Computed values

formula; space group; system; measured; functional; remark; result
InGaO3; #148; neutral O monovacancy (V(O)), 40-site supercell; undoped InGaO3 (β-Ga2O3 type, C2/m): band gap = 3.3 eV (approximate); PBE; -; "computed widest gap near the Fermi level 1.264 eV; computed gap between filled and empty levels 1.264 eV"
Ge3Si5; P1; -; -; PW91; -; "computed widest gap near the Fermi level 0.629 eV; computed gap between filled and empty levels 0.629 eV"
Ge3Si11; #8; Sn at the Ge position (Sn(Ge)) (site 2 of 3), sublattice concentration 1/6; -; PBE; doubtful: the k-points may have missed a band edge, or a crossing of bands; "computed widest gap near the Fermi level 0.496 eV; computed gap between filled and empty levels 0.496 eV"
NaCuO2; #12; -; -; HSE06; doubtful; computed widest gap near the Fermi level 2.464 eV